{"compound": "H4 Na4 Pd1 Pt1", "space_group": "P4/mmm", "method": "r2SCAN", "reflectivity (450 nm) [%]": 41, "reflectivity (550 nm) [%]": 45, "reflectivity (633 nm) [%]": 48, "reflectivity (650 nm) [%]": 47}
{"compound": "Pt1 Sn1 Y1", "space_group": "Pnma", "method": "r2SCAN", "reflectivity (450 nm) [%]": 40, "reflectivity (550 nm) [%]": 43, "reflectivity (633 nm) [%]": 46, "reflectivity (650 nm) [%]": 46}
{"compound": "TmNiGe", "space_group": "Pnma", "method": "r2SCAN", "reflectivity (450 nm) [%]": 40, "reflectivity (550 nm) [%]": 45, "reflectivity (633 nm) [%]": 49, "reflectivity (650 nm) [%]": 49}
{"compound": "Pd3 Se4 V1", "space_group": "P-43m", "method": "r2SCAN+rVV10", "reflectivity (450 nm) [%]": 35, "reflectivity (550 nm) [%]": 25, "reflectivity (633 nm) [%]": 38, "reflectivity (650 nm) [%]": 38}
{"compound": "Ag2 Au1 Mg3", "space_group": "P-3m1", "method": "r2SCAN", "reflectivity (450 nm) [%]": 84, "reflectivity (550 nm) [%]": 81, "reflectivity (633 nm) [%]": 72, "reflectivity (650 nm) [%]": 71}
{"compound": "Cr3 Fe1 V4", "space_group": "P4/mmm", "method": "r2SCAN", "reflectivity (450 nm) [%]": 59, "reflectivity (550 nm) [%]": 53, "reflectivity (633 nm) [%]": 53, "reflectivity (650 nm) [%]": 53}
{"compound": "Ag2 Nb1 Zn3", "space_group": "P4/mmm", "method": "r2SCAN", "reflectivity (450 nm) [%]": 48, "reflectivity (550 nm) [%]": 54, "reflectivity (633 nm) [%]": 57, "reflectivity (650 nm) [%]": 58}
{"compound": "F4 Fr2 Yb1", "space_group": "I4/mmm", "method": "r2SCAN", "reflectivity (450 nm) [%]": 6, "reflectivity (550 nm) [%]": 4, "reflectivity (633 nm) [%]": 3, "reflectivity (650 nm) [%]": 3}